| Compound | System | Theory | Remark | Result |
|---|---|---|---|---|
| polar Pca2₁ phase of Hf₀.₅Zr₀.₅O₂ with 6.25 cat.% Gd and compensating vacancies on 1.56% of O sites | (001) film at +1% biaxial strain, one quasi-random Hf15Zr15Gd2O63 cell | r²SCAN | not checked against measurements | a 5.337 Å; unit-cell edge b 5.121 Å; lattice constant c 5.081 Å |
| Ruddlesden-Popper form of Sr₂HfO₄ | stress-free, space group P42/ncm, the ideal Ruddlesden-Popper cell's axes a ≤ b, single domain at 0 K and fixed strain | PBEsol | not checked against measurements | large-signal εr (E ∥ b, ±1 MV/cm) 23.7; electric-field-induced polarisation in the b direction under 1 MV/cm 2.01 μC/cm2; charged energy density for a b-axis field of 1 MV/cm 1.01 J/cm³ |
| otherwise clean Si(001)-2×1 with its in-plane lattice constant strained by +1.5% | reaction SiH2* → SiH* + H* (decomposition of an adsorbed fragment; the group's H moves to a surface Si atom that is bonded to its site) bridging neighbouring atoms of two dimers in one row (Si and Si), 2.44 nm² cell | HSE06-D3(BJ)//r2SCAN+rVV10 | not checked against measurements; a bare dimer is flat rather than buckled in some state; on this stretched face a flat dimer may be lower | ΔE to the best-site product found -0.38 eV |
| an isolated pair of neutral Co and W atoms | lowest electronic state found, spin-unrestricted | scalar-relativistic LDA | unlike r2SCAN's | net number of unpaired spins at a separation of 0.45 Å 1; net number of unpaired spins at a separation of 0.7 Å 3 |